Simulation summary

Co2GaBiO6 (R3, rhombohedral) was studied in LDA (remark: not the ground state), where its electronic density of states near the Fermi level (within about 0.2 eV) equals 0.788 states/eV per atom, its degree of spin polarisation around EF equals -36.74 % and its maximum local spin moment equals 2.378 μ_B.
Within GGA-PBEsol, Zr2Si3C5 (Imm2, orthorhombic) is found to have an electronic density of states near the Fermi level (within about 0.2 eV) of 0.111 states/eV per atom, a VRH shear modulus G of 116.2 GPa, a Hill-averaged Young's modulus of 291.7 GPa, a ν (Hill average) of 0.255, a polycrystalline longitudinal sound velocity of 8.608 km/s and a transverse wave speed cT in a polycrystalline solid of 4.938 km/s.
Pt2AgGa2 (P-3m1, trigonal) was studied in TM, where its electronic density of states near the Fermi level (within about 0.2 eV) equals 0.343 states/eV per atom.
Within WC, Ag2Cu (P4/mmm) is found to have an electronic density of states near the Fermi level (within about 0.2 eV) of 0.293 states/eV per atom.
Within r²SCAN, Sc3Ru2Ni (P4/mmm, tetragonal) is found to have an electronic density of states near the Fermi level (within about 0.2 eV) of 0.376 states/eV per atom, a polarization-averaged intraband plasma energy of 4.612 eV, a ħω_p,ab of 4.437 eV, a c-axis unscreened plasma energy of 4.944 eV, a direction-averaged ρλ of 15.66 10⁻¹⁶ Ω m² and a ρλ perpendicular to the c-axis of 16.39 10⁻¹⁶ Ω m².
CdAg5 (F-43m, cubic) was studied in HSE, where its electronic density of states near the Fermi level (within about 0.2 eV) equals 0.316 states/eV per atom.
Within vdW-DF3-opt2, Sr2Ru2NiIrAs4 (C222, orthorhombic) ((010) biaxial strain, ε = -3.6%) is found to have an electronic density of states near the Fermi level (within about 0.2 eV) of 0.493 states/eV per atom, a strain-induced change in total energy of 23.30 meV per atom and a mean in-plane stress (negative in compression) of -5.584 GPa.
Within GGA-PBEsol, RhIn2 (Fm-3m) (on the lattice of AuIn2) is found to have an electronic density of states near the Fermi level (within about 0.2 eV) of 0.581 states/eV per atom, a ⟨vF⟩ of 7.613 10⁵ m/s, a polarization-averaged intraband plasma energy of 6.493 eV and a direction-averaged ρλ of 9.735 10⁻¹⁶ Ω m².